{"compound": "reaction MoCp(CO)2(NO)* → MoCp(CO)2* + NO* on Mo(321) precovered with 10.8 H per nm²", "system": "lateral cell area: 1.67 nm²", "method": "RPBE//rev-vdW-DF2", "remark": "a lower path, on which other bonds change too, may exist", "transition-state energy referenced to the vapour-phase reactant [eV]": -0.55}
{"compound": "a-InZnO (In:Zn = 1:1)", "system": "O atom (bonded to 4 Zn; 3.16 Å from the defect) at interstitial H (charge -1; as H on metal; nearest metals In at 1.8 Å, In at 2.7 Å, Zn at 2.9 Å, In at 2.9 Å and Zn at 3.5 Å)", "method": "HSE06 on r²SCAN geometries", "remark": "such values missed their lab check; a learned potential made the glass; the structure isn't a minimum in HSE06; usually not the lowest form at this charge; the sign means little, as η is near 1", "¹⁷O quadrupole coupling constant (C_Q) [MHz]": 2.32}
{"compound": "a-InZnO (In:Zn = 5:1)", "system": "Zn atom (neighbours O at 1.96 and 1.97 Å; H at 1.64 Å; nearest metal Zn at 2.73 Å; 1.47 Å from the defect) at an O vacancy with one H 2.3 Å away (charge -1; as H on metal; the missing O was bonded to 1 In and 2 Zn; the metals nearest to the vacant site are Zn at 1.5 Å, Zn at 1.6 Å, In at 1.8 Å, In at 3.0 Å and In at 3.7 Å)", "method": "HSE06 ΔSCF on r²SCAN geometries", "remark": "not checked against measurements; a learned potential made the glass; it may ionize in a larger cell; metals trap two of the electrons, and in HSE06 such forms are almost never as stable as charge +1; without the cell's charged background, about 0.2 eV higher per unit of positive charge", "Zn 2p core-level binding energy shift relative to the Zn average in the defect-free film [eV]": 0.06}
{"compound": "aluminum antimonide", "space_group": "F-43m", "system": "knocked-on antimony atom, 4 Al nearest neighbours, 144-atom supercell at 0 K, initial velocity ~3° from [111] and 68° from the vector to one of those neighbours, aimed to miss the Al atom 4.6 Å ahead by 2.3 Å", "method": "r²SCAN molecular dynamics", "remark": "not checked against measurements; from the kinematics of one head-on collision with a free atom", "minimum incident Xe ion energy to transfer the threshold displacement energy (any surviving defect) [eV]": 12.5, "knock-on threshold Eth (incident electron energy, any stable defect) [keV]": 474}
{"compound": "hydroxylated (-111) face of monoclinic-phase ZrO2 bearing 4.5 bridging OH groups per square nanometer", "system": "N atom (bonded to 2 C and Ti, and to Zr of the surface; N-C 1.47 Å, N-Ti 2.00 Å, N-surface Zr 2.44 Å) of intact adsorbed Ti(NMe2)4, surface coverage 0.75 nm⁻²", "method": "r²SCAN+rVV10", "remark": "a bond of the surface opens", "perpendicular height above the outermost heavy atom of the adsorbate-free substrate [angstrom]": 1.1}
{"compound": "hydroxyl-terminated alpha-Al2O3(0001) with 5.1 terminal and 5.1 bridging OH groups per square nanometer", "system": "surface O atom (bonded to Al, and to Si of the adsorbate; level with the adsorbate-free surface's top heavy atom) beside the adsorbed product of the step O-H* + SiH3(NiPr2) → O-SiH3* + HNiPr2, surface coverage 0.73 nm⁻²", "method": "r²SCAN on r²SCAN+rVV10 geometries", "remark": "the product may have lower forms", "atoms-in-molecules (AIM) charge on O in the ground state [e]": -1.64, "Bader charge on O in the core-hole state, including the charge of the hole [e]": -0.90}
{"compound": "O vacancy near the interface of HfO2/SiO2 on Si(001) (model 2)", "system": "a-HfO2, 1.1 Å from interface 3 = 2nd SiO2/HfO2 interface, 2×Hf, 1×Si bonded", "method": "HSE06", "remark": "one site in one model; shallow levels aren't counted; includes a wider rearrangement of the stack; a lower structure may be missing", "most stable defect charge state with the Fermi energy at the top of the silicon valence band [e]": 2, "stable charge state at the Si CBM [e]": 0.00}
{"compound": "gas-phase dissociative ionization e⁻ + Ru(CO)(tBu-dad) → Ru(tBu-dad)⁺ + CO + 2 e⁻", "system": "tBu-dad: 1,4-di-tert-butyl-1,4-diazabutadiene", "method": "r²SCAN-D4//ωB97X-D3(BJ)", "remark": "not checked against measurements; a ground state's spin is unsure", "Eth (thermochemical, 0 K) [eV]": 7.98}
{"compound": "pristine (100) facet of TiN", "system": "one impact of a neutral 35 eV Ar atom, perpendicular impact 0.1 Å from the topmost atom (N), trajectory 0.10 Å from N at the top and 0.10 Å from Ti at −2.2 Å relative to the top, substrate T = 0 K, at the time of greatest force on the projectile", "method": "PBEsol on r²SCAN geometries", "remark": "not checked against measurements; one trajectory, not a mean", "potential energy V (zero for the slab at rest with the projectile far away) [eV]": 16.72}
{"compound": "an Al vacancy near the interface of Al2O3 on Al0.25Ga0.75N(0001)", "system": "3.4 Å into the Al0.25Ga0.75N from interface 1, the Ga face, (0001), of Al0.25Ga0.75N against Al2O3, at a site bonded to 4 N", "method": "r2SCAN", "remark": "one site in one model; a broken-symmetry spin state; the same calculation in HSE06 missed its lab check", "defect effective U parameter centered on charge state 0 [eV]": 0.74}
{"compound": "the reaction CH2CHCHCH2* → CH2CHCHCH* + H* on Ir(100)", "method": "harmonic transition-state theory on RPBE//rev-vdW-DF2", "decadic logarithm of the forward rate coefficient in s⁻¹ at 200 °C": 8.6, "decadic logarithm of the forward rate coefficient in s⁻¹ at 300 °C": 9.3, "decadic logarithm of the forward rate coefficient in s⁻¹ at 400 °C": 9.8, "log10 of the reverse rate coefficient in s⁻¹ per surface site at 300 °C, for unit coverages of the reacting species": 7.0, "log10 of the fraction of gas-phase collisions with the surface that lead to reaction at 300 °C": 0.0}
{"compound": "oxidative addition MoI4(g) + Si2H6(g) → Mo(SiH3)2I4(g)", "method": "PBE0-D3(BJ) on a saddle from the learned potential OrbMol-v2", "remark": "not checked against measurements; DFT didn't confirm this saddle", "transition-state energy without ZPE or thermal corrections vs. the free reactants (singlet route, step 2 of 2) [kJ/mol]": 76.4}
{"compound": "uncovered (110) face of tungsten", "system": "C atom (bonded to O and Ru, and to 2 W of the surface) of intact adsorbed RuCpEt(CO)2, surface coverage 0.88 nm⁻²", "method": "r²SCAN ΔSCF on r²SCAN+rVV10 geometries", "remark": "its lab check passed, but had no case like this", "binding energy of the C 1s photoemission line (zero at the Fermi level, calibrated using one measured line) [eV]": 284.67}
{"compound": "a-InGaZnO4 model prepared by cooling at 3 K/ps", "system": "O atom (neighbours Ga at 1.87 Å (which has 4 O), Zn at 2.09 Å (4 O), In at 2.15 Å (5 O), In at 2.27 Å (6 O); 2.25 Å from the defect) at an O vacancy (charge +2; the missing O was bonded to 2 In, 1 Ga and 1 Zn; nearest metals In at 2.0 Å, Zn at 2.1 Å, Ga at 2.3 Å, In at 2.8 Å and In at 2.8 Å)", "method": "LAK with a full core hole on r²SCAN geometries", "remark": "such values missed their lab check; a learned potential made the glass; includes a lasting rearrangement of the glass", "shift in the O K-edge absorption threshold with respect to the same atom without the defect [eV]": 0.41, "defect-induced shift of the same atom's O K-edge absorption centroid [eV]": -0.21}
{"compound": "clean In0.5Ga0.5As(110) slab", "system": "intact adsorbed NH3, surface coverage 0.69 nm⁻²", "method": "r²SCAN on r²SCAN+rVV10 geometries", "remark": "the alloy is an ordered stand-in", "change in vacuum level on adsorption (after minus before) [eV]": -0.47}
{"compound": "Ga on Al's site near the interface of Al2O3 on cation-terminated In0.5Ga0.5As(001)", "system": "3.3 Å into the amorphous Al2O3 from interface 2, the lower cation-terminated (001) face of In0.5Ga0.5As against Al2O3, at a site bonded to 5 O", "method": "HISS", "remark": "one site in one model; shallow levels aren't counted; includes a wider rearrangement of the stack", "defect charge q stable over the whole In0.5Ga0.5As bandgap [e]": 0.00}
{"compound": "diamond(100)-(2×1), with one H on each dimer atom, after adsorbing 1.0 HCl per nm²", "system": "removal of one surface atom as CH2(g), 1.01 nm² cell", "method": "HSE06//r²SCAN+rVV10", "remark": "not checked against measurements; a rebuilt layer, which a real surface needn't reach; an upper bound", "ΔE_rem (minimum over sites found, any ligands supplied by the surface) [eV]": 6.16}
{"compound": "V_O–S complex near the a-Al2O3/β-Ga2O3(-201) interface", "system": "1.1 angstroms inside the Al2O3 (amorphous) from interface 1", "method": "TASK", "remark": "one site in one model; a metastable level in HSE06; includes a wider rearrangement of the stack; the same calculation in HSE06 missed its lab check", "thermodynamic transition level ε(+2/+1) relative to the β-Ga2O3 VBM [eV]": 1.51}
{"compound": "zinc-blende InP", "space_group": "F-43m", "system": "Be on In's site next to Mg on In's site, charge 0, Cs symmetry, local vibrational mode: the 6th highest of 11 found about its light atoms, mostly of atoms other than the defect's Be and Mg, in a phonon gap", "method": "r2SCAN", "remark": "its lab check passed, but had no case like this; the defect has a further local mode, which wasn't calculated; further local modes may be missing", "harmonic vibrational frequency [cm⁻¹]": 272}
{"compound": "interstitial H in a non-crystalline In-Ga-Mg mixed oxide (In:Ga:Mg = 1:1:1 by moles of metal)", "system": "net charge +1, hydroxide with Mg–O = 2.01 and 2.22 Å, In–O = 2.13 Å, shortest noncovalent H···O distance 1.79 Å", "method": "r2SCAN", "remark": "a learned potential made the glass; this method's wavenumbers just missed their lab check", "O-H stretching mode frequency (harmonic) [cm⁻¹]": 3352, "length of the O–H bond [angstrom]": 0.984, "Bader charge on H [e]": 0.61}
{"compound": "AlF3/α-AlF3(01-12) with one AlF3 unit added", "system": "reaction Al(NH2)3* → Al(NH2)3(g) at the added Al atom (originally bonded to 5 F), A = 1.92 nm² per surface cell", "method": "RPBE//r²SCAN+rVV10", "remark": "not checked against measurements", "etch product desorption energy [eV]": 3.22}
{"compound": "CH3C(CH2)2NH2(ads) → CH3C(CH)(CH2)NH2(ads) + H(ads) on the Pt(111) surface", "method": "harmonic transition-state theory on rev-vdW-DF2", "remark": "this method missed its lab check on barriers", "decadic logarithm of the forward rate coefficient in s⁻¹ at 200 °C": 0.7, "decadic logarithm of the forward rate coefficient in s⁻¹ at 300 °C": 2.9, "decadic logarithm of the forward rate coefficient in s⁻¹ at 400 °C": 4.4, "log10 of the reverse rate coefficient in s⁻¹ per surface site at 300 °C, for unit coverages of the reacting species": 7.3}
{"compound": "[Ru(C2H3O2)(OH)(H2O)4]⁰(aq)", "system": "octahedral, singlet, ligand bound by 1 carboxyl O; ligand, in any protonation state: acetate", "method": "ωB97M-V/SMD//B3LYP-D4 with no outer waters", "HOMO energy [eV]": -7.289, "LUMO energy (may be a diffuse state) [eV]": 0.581, "solvation free energy (continuum model) [kJ/mol]": -183.5, "dipole magnitude [D]": 9.88}
{"compound": "B1 magnesia", "system": "Na_Mg–V_Mg complex, charge +1, spin 2, about C2v symmetry, nucleus: O with 6 Mg at 2.07 to 2.14 Å, 5.01 Å from the atom with the most spin, mean of 4 alike", "method": "PBEsol on HSE06 geometries", "a_iso(¹⁷O) [MHz]": -0.27, "¹⁷O anisotropic HFCC A_aniso (A∥ = A_iso + 2A_aniso) [MHz]": -1.42, "CQ(¹⁷O) [MHz]": -0.57, "local spin population from Voronoi analysis [electrons]": 0.040}
{"compound": "reaction Ru(dmbd)(CO)3(g) + 3 CH3OH(g) → Ru(s) + dmbd(g) + 6 HCHO(g)", "system": "dmbd: 2,3-dimethylbutadiene", "method": "ωB97M(2) with measured sublimation enthalpies", "remark": "the same calculation in ωB97M-V missed its lab check", "ΔrH(298 K) [eV]": 5.28}
{"compound": "dimolybdenum carbide", "space_group": "Pbcn", "system": "Pt diffusing interstitially, lattice constants a < c < b", "method": "r2SCAN", "Q_Bader(Pt), lowest-energy state [e]": -0.86, "m_Pt, lowest-energy state [μB]": 0, "relaxation volume in the lowest-energy state [Å³]": 18.9, "nearest platinum-carbon separation in the lowest-energy state [angstrom]": 2.30, "nearest platinum-molybdenum separation in the lowest-energy state [angstrom]": 2.35}
{"compound": "Si(110):H (1 H per top Si)", "system": "etch step (*Si)(*SiH)Si(OH)2 + HF(g) → (*Si)SiF(OH)2 + *SiH2 (HF breaking the Si-Si chain bond; once the site has reacted with 1 H2O), 1.25 nm² slab model", "method": "HSE06-D3(BJ)//r²SCAN+rVV10", "remark": "r2SCAN+rVV10 missed its lab check on barriers", "energy barrier from the adsorbed reactants to the transition state [eV]": 1.79, "E(TS) − E(separated reactants) [eV]": 1.26, "Ea,rev [eV]": 1.72}
{"compound": "InGaZnO4:B (R3m, 11.1% substitution on the Ga site, [B] = 1.4×10²¹ cm⁻³)", "system": "crystalline, separate Ga and Zn layers, periodic dopants (q = 0, site sym. m), undoped r2SCAN cell, w/o SOC", "method": "LAK on r²SCAN geometries", "remark": "not checked against measurements; another form is close in energy, and other methods may prefer it", "doped-to-undoped conduction band velocity ratio at the filling level for one electron per dopant, corrected for supercell band folding": 0.97, "spectral weight of the unfolded conduction band at the level corresponding to one electron per dopant [%]": 88, "B-projected weight of the conduction band at the EF expected for one electron per dopant [%]": 0.8, "projection of the pristine host conduction band onto the atom the dopant replaces, at the Fermi energy assuming one electron per dopant [%]": 1.9}
{"compound": "Rh(hfac)(CO)2* → Rh(hfac)(CO)* + CO* on Rh(111) with 11.4 Al atoms nm⁻² preadsorbed", "system": "1.57 nm² cell, hfac: hexafluoroacetylacetonate", "method": "r²SCAN+rVV10//rev-vdW-DF2", "remark": "the same calculation in rev-vdW-DF2 missed its lab check on clean surfaces' barriers; the layer has a lower arrangement that the search missed; the surface itself rearranges; the search may have missed a lower arrangement of the layer; the slab's lower magnetic state isn't used; it binds differently on the clean surface", "change in apparent activation energy relative to the clean surface, both measured from the gas phase [eV]": -1.79}
{"compound": "an O vacancy with added H near the interface of amorphous La2O3 on amorphous SiO2", "system": "0.5 Å into the amorphous La2O3 from interface 1", "method": "r2SCAN", "remark": "one site in one model; the defect moves or rebonds away from this site; a lower state of another sort isn't counted; a lower structure may be missing; the passivant doesn't stay bonded at the defect; a nearby site is lower; includes a wider rearrangement of the stack; an unsure charge correction; not checked against measurements", "E_bind of H (isolated-atom reference, positive = stable against loss of the atom), EF at the amorphous La2O3 VBM [eV]": 4.90}
{"compound": "gas-phase dissociation Co(vtms)(CO)2(NO)⁻ → Co(vtms)(CO)(NO)⁻ + CO", "system": "vtms: vinyltrimethylsilane", "method": "ωB97M-V//ωB97X-D3(BJ)", "remark": "not checked against measurements; the double hybrid and the other functionals disagree; spin-contaminated", "ΔE_diss(0 K) [eV]": 0.87}
{"compound": "the reaction CuI* → Cu* + I* on Al-terminated θ-CuAl2(001) precovered with 6.2 C2H5 per nm²", "system": "1.46 nm² cell", "method": "harmonic transition-state theory on RPBE//rev-vdW-DF2", "remark": "the surface itself rearranges; the layer rearranges into a lower form than its reference; an adsorbed atom has sunk below the surface; the layer has a lower arrangement that the search missed; the barrier may be too high, as the path starts above the reactants' lowest state; the saddle has no imaginary mode on a rigid slab", "log10 of the reverse rate coefficient in s⁻¹ per surface site at 300 °C, for unit coverages of the reacting species": 6.4}